DFT results

## a-Al2O3 slab with 7.2 surface OH per nm², reaction Mo(cht)(CO)3 → Mo(cht)(CO)2* + CO (Mo(cht)(CO)3 = tricarbonyl(cycloheptatriene)molybdenum) at a full inhibitor layer of ethanol (bound by EtOH + OH* → C2H5O* + H2O; 5.4 per nm²), 1.11 nm² cell
optB88-vdW//r²SCAN+rVV10 results
remark: not checked against measurements; from a constrained structure, not a true saddle; one patch of a glass that a learned potential made; the slab has a lower form
ΔE‡ relative to the separated reactants: 4.56 eV
activation energy Ea referenced to the adsorbed state: 5.42 eV
ΔE‡ shift of the TS level by the inhibitor (inhibited − uninhibited, best site on each): 4.41 eV

## alpha-quartz silicon(IV) oxide [P3221], germanium incorporated on the silicon sublattice, charge -1, spin 1/2, about C1 symmetry, nucleus: O with 1 Si at 1.58 Å and 1 Ge at 1.81 Å, 1.81 Å from the atom with the most spin
HSE06 results
remark: a lower, rearranged state exists
spin-up minus spin-down p occupation in the atom's PAW sphere: 0.014 electrons

## InGaZnO4 (amorphous, quench rate = 3 K/ps), O atom (bonded to 1 In, 2 Ga and 1 Zn at 1.88 to 2.41 Å), defect-free, quenched sample 8
r2SCAN results
remark: such values missed their lab check; a learned potential made the glass
C_Q(¹⁷O): 4.17 MHz
asymmetry parameter of the nuclear quadrupole interaction: 0.31

## amorphous In-Zn oxide (In:Zn = 1:1), O atom (bonded to 2 In and 1 Zn; to 3 In and 1 Zn without the defect; 3.91 Å from the defect) at an O vacancy (charge +2; the missing O was bonded to 3 In and 1 Zn; nearest metals In at 2.1 Å, Zn at 2.5 Å, In at 2.6 Å, In at 2.6 Å and In at 3.5 Å)
r2SCAN results
remark: such values missed their lab check; a learned potential made the glass; includes a lasting rearrangement of the glass
C_Q(¹⁷O): 3.12 MHz
asymmetry parameter of the nuclear quadrupole interaction: 0.24